DFT results

crystal; space group; system; method; remark; result
gas-phase reaction In(NH2)2(NMe2) → In(NH2)2 + NMe2; -; -; a collision-limit estimate on PBE0-D3(BJ); not checked against measurements; "common logarithm of an upper bound on the high-pressure-limit rate constant in s⁻¹ at 200 °C -5.1; common logarithm of an upper bound on the high-pressure-limit rate constant in s⁻¹ at 300 °C -0.9; common logarithm of an upper bound on the high-pressure-limit rate constant in s⁻¹ at 400 °C 2.1"
gas-phase oxidative addition Rh(C2H4)Cp + H2O → RhH(C2H4)Cp(OH); -; -; CCSD(T)//ωB97X-D3(BJ); "the same calculation in ωB97M-V missed its lab check on activation energies; its basis overbinds saddles with such heavy atoms, so the barrier is probably too low"; enthalpy barrier at 298 K with respect to the free reactants on the singlet potential energy surface 24.6 kJ/mol
cubic Al₂Ca; Fd3̄m; native Ca interstitial (Caᵢ), interstitial void site, not a split interstitial, lowest-energy configuration found; r2SCAN + dilute-defect thermodynamics; not checked against measurements; "effective defect formation energy E_f,eff from the local Arrhenius slope of concentration at 300 °C, stoichiometric compound 5.18 eV; apparent activation energy of defect formation at 300 °C for a 0.2 at.% Al excess 6.08 eV; apparent activation energy of defect formation at 300 °C for a 0.2 at.% Ca excess 3.85 eV"
fluorite-type nickel disilicide; -; substitutional Sb on the Ni site (Sb(Ni)); PBEsol; not checked against measurements; "ΔE^f (hydrostatic, ΔV/V0 = -1.5%) 406 meV; ΔE^f (hydrostatic, ΔV/V0 = +1.5%) -393 meV; change in defect formation energy at -2% biaxial strain in the (001) plane 483 meV; change in defect formation energy at +2% biaxial strain in the (001) plane -154 meV; ΔEf at -1% strain under uniaxial stress along [100] 61 meV; ΔEf at +1% strain under uniaxial stress along [100] -28 meV"